DFT results

manganese sulfide (R-3m), point defect O_{i}^{0}, S-rich environment, 28 atoms per supercell by PBEsol -> formation energy E_f -0.87 eV
Hg6SSe2Te3 (P3m1), point defect S_{Se}^{0} (site 2 of 2), 36-atom host supercell, chemical potentials taken from the elemental phases by PBEsol -> formation energy E_f 0.14 eV
C2SiZr (R3m), point defect O_{i}^{0}, 64-atom host supercell, chemical potentials taken from the elemental phases by PBEsol -> formation energy E_f -2.60 eV
Hf2S3Se (P3m1), neutral Se vacancy, 24-atom cell, from the pure elements by PBE (remark: doubtful: it includes the strain energy of another functional's geometry) -> formation energy E_f 3.24 eV
manganese (Fm-3m), point defect C_{i}^{0}, 27-atom host supercell, chemical potentials taken from the elemental phases by optB88-vdW (remark: doubtful: it includes the strain energy of another functional's geometry) -> formation energy E_f -0.25 eV
HfTiN2Cl2 (Pmm2), neutral Cl vacancy (next to 2 Ti), 24-atom cell, from the pure elements by PBEsol (remark: doubtful: it includes the strain energy of another functional's geometry) -> formation energy E_f 3.37 eV
In4PAs3 (Amm2), neutral As-on-In antisite (next to 2 As and 2 P), 32-atom cell, from the pure elements by r2SCAN (remark: doubtful: it includes the strain energy of another functional's geometry) -> formation energy E_f 2.20 eV
AsGa3In4P6 (Cm), point defect P_{In}^{0} (site 3 of 4), 28-atom host supercell, chemical potentials taken from the elemental phases by r2SCAN -> formation energy E_f 2.62 eV